formula	case	functional	remark	result
CO on O/Ir(211) at an O precoverage of 9.1 atoms/nm²	periodic surface cell of 1.09 square nanometres	RPBE//rev-vdW-DF2	the same calculation in rev-vdW-DF2 missed its lab check on clean surfaces; the layer has a lower arrangement that the search missed; the search may have missed a lower arrangement of the layer	adsorption energy E$_{ads}$ (negative = bound) -1.29 eV; adsorption energy difference from the bare surface (positive if weaker) 0.85 eV
MgCp2 adsorbed on bare RuAl(110)	adsorbed without dissociation, 1.00/nm²	vdW-DF2	the same calculation in r2SCAN+rVV10 missed its lab check; partly dissociated, with a bond stretched by over 18%; at best metastable, as a reacted form is lower in r2SCAN+rVV10	adsorption energy (negative if bound) -1.03 eV
trisilylamine adsorbed on Si(111), with one Cl on each top Si atom	adsorbed without dissociation, 0.87/nm²	RPBE-D3//r²SCAN+rVV10	not checked against measurements	adsorption energy (negative if bound) -0.35 eV
AlH3(N(CH3)3) adsorbed on Al/Ni-terminated NiAl(110) precovered with 1.2 iPr-dad per nm²	1.64 nm² cell, iPr-dad: 1,4-diisopropyl-1,4-diazabutadiene	optB88-vdW//rev-vdW-DF2	the same calculation in rev-vdW-DF2 missed its lab check on clean surfaces	adsorption energy E$_{ads}$ (negative = bound) -1.72 eV
TiBr4 adsorbed on Si-terminated C54-TiSi2(111) precovered with 17.6 H per nm²	1.36 nm² cell	RPBE//rev-vdW-DF2	the same calculation in rev-vdW-DF2 missed its lab check on clean surfaces; the surface itself rearranges; an adsorbed state may be short-lived; the layer has a lower arrangement that the search missed; the search may have missed a lower arrangement of the layer; may include a further rebuilding of the surface	adsorption energy E$_{ads}$ (negative = bound) 0.45 eV
Ru(EtCp)2 + clean Ti(0001) adsorption system	adsorbed without dissociation, 0.84/nm²	r²SCAN+rVV10	this method missed its lab check; partly dissociated, with a bond stretched by over 18%; may include a change of the slab's magnetic state; the slab's magnetism is unchecked; the slab's magnetism is probably much exaggerated; at best metastable, as a reacted form is lower in r2SCAN+rVV10	adsorption energy (negative if bound) -5.00 eV
GaMe3 adsorbed on amorphous Si3N4 with 4.3 F and 4.3 NH per nm²	adsorbed without dissociation, 0.86/nm²	rev-vdW-DF2//r²SCAN+rVV10	not checked against measurements; one small patch, and a learned potential made the glass; the surface is metastable, as it has a lower form	adsorption energy (negative if bound) -0.64 eV
N$_2$(ad) on a Rh(111) slab preloaded with 1.9 C5H4Et groups per nm²	periodic surface cell of 1.57 square nanometres	optB88-vdW//rev-vdW-DF2	the same calculation in rev-vdW-DF2 missed its lab check on clean surfaces	adsorption energy E$_{ads}$ (negative = bound) -0.65 eV
(CH3)2NNH2 on Cp-precovered Mo(110) (2.3 Cp/nm²)	cell cross-section 1.75 nm^2	RPBE//rev-vdW-DF2	the same calculation in rev-vdW-DF2 missed its lab check on clean surfaces	adsorption energy E$_{ads}$ (negative = bound) 0.43 eV
CH$_3$(ad) on a Ru(10$\bar{1}$5) slab preloaded with 1.8 C5H4Et groups per nm²	periodic surface cell of 1.69 square nanometres	optB88-vdW//rev-vdW-DF2	the same calculation in rev-vdW-DF2 missed its lab check on clean surfaces	adsorption energy E$_{ads}$ (negative = bound) -2.40 eV
SiF$_3$N(CH$_3$)$_2$/NiSi(010) (Ni/Si-terminated, axis convention b < a < c)	-	optB88-vdW//rev-vdW-DF2	the same calculation in rev-vdW-DF2 missed its lab check	adsorption energy E$_{ads}$ (negative = bound) -0.62 eV; E$_{form}$ relative to CH$_4$, NH$_3$, SiH$_4$, HF and H$_2$ gases -3.40 eV
SiH$_3$CH$_3$ adsorbed on the W-precovered (18.5 nm⁻²), Si-terminated (112) surface of tetragonal WSi$_2$	periodic surface cell of 1.24 square nanometres	r²SCAN+rVV10//rev-vdW-DF2	the same calculation in rev-vdW-DF2 missed its lab check on clean surfaces; an adsorbed state may be short-lived; it may split as it lands; the layer is metastable	adsorption energy E$_{ads}$ (negative = bound) -3.17 eV